DFT results

Calculations on Cs$_{4}$Ag$_{2}$F$_{11}$ in #99 with r²SCAN (remark: the magnetic order is undecided) yield a magnetic moment of 0.1 μB per atom. Calculations on ZnAl$_{2}$Te$_{4}$ in #20 with r²SCAN yield a magnetic moment of 0.0 μB per atom. With r²SCAN, we obtain for La3AsO6 in P1 a magnetic moment of 0.0 μB per atom. Calculations on monoclinic PdSe$_{2}$ with optB86b-vdW yield a magnetic moment of 0.0 μB per atom. Calculations on K2NiF4-type Ca2SiO4 in I4/mmm with HSE06 yield a magnetic moment of 0.0 μB per atom. Calculations on Li$_{5}$AgAs$_{2}$ in #160 with r2SCAN+rVV10 yield a magnetic moment of 0.0 μB per atom. With r2SCAN+rVV10, we obtain for Sr$_{2}$CaAsN in #74 a magnetic moment of 0.0 μB per atom. With r²SCAN, we obtain for BaCuScTe$_{2}$S in #63 a magnetic moment of 0.0 μB per atom.